First-principles data

ωB97M-V//PBE0-D3(BJ) run on gas-phase reaction Ti(vinyl)(OMe)3 → Ti(OMe)3 + vinyl (remark: not checked against measurements) finished: Gibbs free energy of reaction at 700 K and 1 bar = 131 kJ mol⁻¹